DFT results

a free-standing (011) film of 8 cation layers cut from polar orthorhombic (Pca21) Hf0.5Zr0.5O2, polar axis c, Hf and Zr in alternate planes, with 1 × (OH⁻ added on the positive face and H⁺ added on the negative face) per 37 Å² cell
functional: r2SCAN on r2SCAN+rVV10 geometries
remark: not checked against measurements; the bare film is only metastable
energy change from the bare film (per pair of charges put on the faces, taking up H2O, negative if favorable): -2.823 eV

freestanding ZrO2 membrane with (100) faces and 8 cation layers, derived from the tetragonal P42/nmc polymorph, indexing cell 3.6 Å × 3.6 Å × 5.2 Å, NH3 uptake of 1 per 37 Å² per side
functional: PBEsol on r2SCAN+rVV10 geometries
remark: not checked against measurements; it may have no barrier to the lower form; rough, as the bare film leaves this phase; only metastable
energy change from the bare film (per NH3 taken up, negative if favorable): -0.601 eV